Compound & Symmetry & System & Functional & Remark & Result \\
\hline
isolated Pt adatom on Nb(110) & - & - & PBEsol & the same calculation in r2SCAN+rVV10 missed its lab check on metal adatoms & adsorption energy from the free atom (negative if bound) -7.207 eV \\
non-crystalline HfO2 carrying 6.7 fluorine atoms per nm² of surface & - & surface O atom (bonded to Hf, and to W of the adsorbate; 2.6 Å below the adsorbate-free surface's top heavy atom) beside intact adsorbed WF6, surface coverage 0.84 nm⁻² & r²SCAN+rVV10 & one small patch, and a learned potential made the glass; the surface is metastable, as it has a lower form; a bond of the surface opens & bond length O-Hf 2.29 Å; bond length O-W (to the adsorbate) 1.80 Å \\
diamond cubic Si & Fd-3m & Se on Si's site next to a vacancy of Si, in its lowest form at each charge & r2SCAN & the spin is unsure & transition level above valence band (+1/0) 0.33 eV; pressure coefficient of the transition level's height above the valence band (+1/0) 3 meV/GPa; pressure coefficient of the transition level's depth below the conduction band (+1/0) -20 meV/GPa \\
amorphous phase of In-Ga-Zn-O with 10:1:1 cation stoichiometry & - & mean spectrum of 56 random O atoms, no defects, spectrum broadened by 1 eV and calibrated in energy to the experimental ZnO peak & r²SCAN with half a core hole & not checked against measurements; a learned potential made the glass & peak cross-section of the O K-edge absorption (1st of 2 peaks) 0.98 Mb; peak cross-section of the O K-edge absorption (2nd of 2 peaks) 0.86 Mb \\